formula, space group, case, theory, remark, result
monoclinic Al2Ga5P7, Cm, "neutral Ga on the P site (site 4 of 7), 42-atom cell", DFT (PBEsol), "doubtful: the moment doesn't fit the electron count, so bands are partly filled on this k-mesh", M_tot per cell 1.064 Bohr magnetons; maximum atom-resolved spin moment 0.136 Bohr magnetons
rhombohedral Sr2PAt, R-3m, "neutral Sr vacancy defect, 28-atom cell", DFT (PBEsol), -, M_tot per cell 2.001 Bohr magnetons; maximum atom-resolved spin moment 0.201 Bohr magnetons
rhombohedral ordered InP0.875Sb0.125, R3m, "neutral In vacancy defect (site 1 of 8), 48-atom cell", HSE06 hybrid DFT, doubtful, M_tot per cell 1.002 Bohr magnetons
chalcopyrite silver aluminum sulfide, -, "Pt substituting for Ag, 1 in 8", DFT (PBEsol), -, M_tot per cell 1 Bohr magnetons; maximum atom-resolved spin moment 0.430 Bohr magnetons